Calculated properties

ScMnH4 in P4/mmm
functional: DFT (r2SCAN)
density: 3.53 g/cm³
energy above competing phases: 34 meV/atom
cohesive energy: 3.15 eV/atom
states at Fermi level: 0.19 per eV per atom